According to GGA-PBEsol, In2PBi in I-42d, No. 122 has an E_f of -0.04 eV atom⁻¹.
At the PET-MAD-S 1.6 (machine-learned potential) level, BaMgPt2In in I-4m2, No. 119 shows a compression modulus of 74 GPa.
According to r²SCAN, L12 PtNi3 in Pm-3m, No. 221 (biaxially strained by +1.5% in the (001) plane) has a lowest zone-centre optic mode frequency (negative when imaginary) of 141.6 1/cm.
According to GGA-PBEsol, SrGa2Bi in P4/mmm, No. 123 has a volume of 25.2 Å³ per atom.
According to GGA-PBEsol, ScPd2Ag in P4/mmm, No. 123 (remark: without LO-TO splitting) has a highest phonon wavenumber at q = 0 (without LO–TO splitting) of 218 1/cm.
According to HSEsol, Rb4Sr4AsPBi2 in I4mm, No. 107 has a computed minimum direct band gap of 1.338 eV.
At the r²SCAN level, Sr2ZnSbBi in Cmc21 shows a volume of 33.0 Å³ per atom.
According to r²SCAN, TaAu5 in P4/mmm, No. 123 has an electron mean free path λ (300 K) of 9.955 nm.
According to r²SCAN+D3(BJ), AlSeH in P1 has a computed minimum direct band gap of 3.041 eV.
According to mBEEF, HfZr2SSe5 in P3m1, No. 156 has an electron band mass of 0.55 m_0.
According to r²SCAN, 1T-nickel ditelluride in P-3m1, No. 164 (remark: doubtful) has a direction-averaged ω_p of 4.654 eV and a basal-plane Drude plasma energy ħω_p of 4.740 eV.
According to r²SCAN, AlPt2Zn2Ga2 in R-3m, No. 166 has a density of 10.56 g/cm^3, a mean nearest-neighbour distance of 2.545 Å, a unit-cell edge length a of 4.316 Å, a lattice parameter c of 20.10 Å and a mean Al-site bond distance (CN = 14) of 2.834 Å.
According to HSE, CdPb2Zn2Se5 in R3m, No. 160 has a computed minimum direct band gap of 1.903 eV and a directionally averaged hole effective mass (harmonic mean) of 0.573 m_0.
According to r²SCAN, HfZrNiS4 in Cm, No. 8 (biaxially strained by -1% in the (001) plane) has a volume of 18.9 Å³ per atom.
At the r²SCAN level, CuAgAl10 in C2/m shows a density of 3.909 g/cm^3, a mean nearest-neighbour distance of 2.743 Å, a unit-cell edge length a of 27.37 Å, a cell length b of 2.836 Å, a lattice parameter c of 4.903 Å and a β (conventional cell) of 99.96 °.
According to DFT-LDA, IrRuO4 in Cmmm, No. 65 (1/1 superlattice) has an average DOS within approximately ±0.4 eV of the Fermi level of 0.476 states/eV per atom.